HSE06 predicts that TaNbIr (Fmmm) has a volume of 17.3 Å³/atom.

r2SCAN gives AuSnBi (P-43m) a lattice constant a of 6.881 Å, a density of 10.70 g/cm³ and a mean distance to the nearest neighbour of 2.915 Å.

r2SCAN predicts that In3Au12Sb (No. 42) has a density of states within about 0.4 eV of the Fermi level of 0.282 states/eV per atom.

HSE06 gives IrLiRbCl6 (No. 149) a largest spin moment on one atom of 0.676 μB.

AM05 predicts that HfZrO4 (P-4m2) (-1.2% biaxial strain in the (001) plane) has a hole mass (harmonic mean over directions) of 1.145 m_e.

HLE17 gives RhCsS2 (No. 166) a mean electron effective mass of 0.53 m_e.

r2SCAN gives Pd5Zn3 (Cmmm) (+3% biaxial strain in the (010) plane) a density of states within about 0.2 eV of the Fermi level of 0.350 states/eV per atom, an energy relative to the unstrained cell of 13.68 meV/atom and a mean in-plane stress, positive in tension of 4.811 GPa.

LDA (VWN) predicts that GaAlPAs (P3m1) (-1.5% biaxial strain in the (0001) plane) has a hole mass (harmonic mean over directions) of 0.190 m_e.

r2SCAN predicts that C20H20S2 (P-1) (at 2 GPa) (remark: doubtful) has a mean electron effective mass of 2.28 m_e.

r²SCAN+D3(BJ) predicts that C6H2Br2N2O (P212121) (at 4 GPa) has a lowest optical phonon at the zone centre (negative if imaginary) of 25.34 cm⁻¹.

r²SCAN+D3(BJ) gives C10H3Br2Cl2IN2 (No. 1) a longest distance from N to its first shell of neighbours of 1.334 Å.

r2SCAN gives Ge3Sn4 (P-3m1) a volume of 24.7 Å³/atom.

HSE06 predicts that Sr2LuO3F (P4/nmm) (on the lattice of Sr2ScO3F) has a calculated band gap of 4.71 eV.

HSE06 gives InCu3AuAg (No. 156) a density of states within about 0.4 eV of the Fermi level of 0.242 states/eV per atom.

MS-PBEl gives Al2CuNi (No. 44) a volume of 12.8 Å³/atom.

PBEsol gives Pd3Cu3Ga2 (Pmmm) a bulk modulus of 173 GPa.

HSE06+BSE gives HgGeS (No. 156) a median energy of the optical transitions of 3.137 eV.

HSE06 predicts that Ga8P4As3Sb (No. 156) (+2% strain applied along the [11-20] axis) has a calculated band gap of 0.19 eV.

PBEsol gives HgCs2S2 (No. 12) a density of 4.621 g/cm³, a mean distance to the nearest neighbour of 2.809 Å, a lattice constant a of 15.39 Å, a lattice constant b of 5.493 Å, a lattice constant c of 4.511 Å and a β of the conventional cell of 90.43 °.

PBEsol+DMFT predicts that NiRhPd3 (No. 8) has a largest lasting moment of a d shell in the paramagnet of 0.502 μB, a largest instantaneous moment of a d shell of 1.291 μB and a mass enhancement of the quasiparticles of 1.650.

rSCAN predicts that Al2PtHf6 (No. 189) has a volume of 20.0 Å³/atom.

r2SCAN gives Sn5Ba (No. 191) a volume of 30.4 Å³/atom.

r2SCAN predicts that AlGa2InAs4 (No. 82) has a transverse speed of sound in a polycrystal of 2.881 km/s and an elastic Debye temperature of 329.7 K.

PBEsol predicts that RbNa5As2 (P3m1) has a calculated band gap of 0.00 eV.

PBEsol predicts that Cu3N (No. 221) (under biaxial strain of -1.6% in the (110) plane) has an energy relative to the unstrained cell of 4.010 meV/atom and a mean in-plane stress, positive in tension of -3.052 GPa.

r2SCAN predicts that α-V2O5 has a hole mass (harmonic mean over directions) of 2.478 m_e.

HSE06 predicts that Ag4Au5Pd (No. 65) has a volume of 17.3 Å³/atom.

HISS predicts that Cu2NbMg (No. 225) has a volume of 14.8 Å³/atom.

PBEsol predicts that Al4SbSe3 (No. 139) has a formation energy of -0.38 eV/atom.

mTASK gives zinc-blende MgSe (F-43m) (+3% biaxial strain in the (001) plane) a median energy of the optical transitions of 9.280 eV.

PBEsol predicts that Ba2SeH2 (No. 139) (+1.6% strain applied along the [100] axis) (remark: doubtful: two programs disagree under PBEsol) has a hole mass (harmonic mean over directions) of 2.293 m_e.

r2SCAN gives NbAl3O7 (No. 62) a calculated band gap of 3.00 eV.